Computed values

1. slab model of the tetragonal ZrO₂ (101) surface (P42/nmc, free-standing, 5 cation layers), indexed in a 3.6 × 3.6 × 5.2 Å basis, double-sided HF adsorption, 4 per side per 45 Å² cell: LDA on r2SCAN+rVV10 geometries (remark: not checked against measurements) E_surf (mean of both faces, relative to the crystal and free HF at 0 K) -1.14 J m⁻², total energy referenced to the bulk monoclinic (P21/c) crystal and isolated HF molecules at T = 0 K -268.8 meV per cation, energy of the uncleaved crystal above the bulk monoclinic phase (space group P21/c) 54.7 meV per cation, ΔE_ads per HF vs. the bare slab (exothermic if negative) -1.810 eV
2. substrate-free HfO₂ film 8 cation layers thick, cut parallel to the (1̄01) plane of the monoclinic P21/c crystal, biaxially strained by -3%, no adsorbates: PBEsol on r2SCAN+rVV10 geometries (remark: not checked against measurements) E_surf (mean of both faces, relative to the equally strained crystal) 1.45 J m⁻², excess energy over the strain-free bulk monoclinic polymorph (P21/c) 431.2 meV per cation, relative energy of the identically strained bulk counterpart (unstrained monoclinic P21/c bulk taken as zero) 63.3 meV per cation, unsigned vacuum potential jump ΔV_vac between opposite faces 0.00 eV
3. substrate-free Hf₀.₅Zr₀.₅O₂ film 6 cation layers thick, cut parallel to the (010) plane of the monoclinic P21/c crystal, Hf/Zr alternating plane by plane, after adsorption of 4 H₂O per side per 27 Å² cell: HSE06 on r2SCAN+rVV10 geometries (remark: the same calculation in r2SCAN+rVV10 missed its lab check) E_surf (mean of both faces, relative to the crystal and free H2O at 0 K) -0.76 J m⁻², ΔE_ads per H₂O vs. the bare slab (exothermic if negative) -0.876 eV